DFT results

We ran PBEsol on r2SCAN geometries on vacancy-mediated silver diffusion in trigonal divanadium nitride (space group #162) (on the V sublattice, in a pair with one V vacancy) (remark: not checked against measurements) and found that its solute-vacancy binding energy (positive if they attract) is 0.53 eV. We ran optB86b-vdW on r2SCAN geometries on vacancy-mediated nickel diffusion in orthorhombic iridium monosilicide (space group #62) (substitutional on the Si site, paired with a Si vacancy, b < a < c setting) (remark: not checked against measurements) and found that its solute-vacancy binding energy (positive if they attract) is 0.25 eV.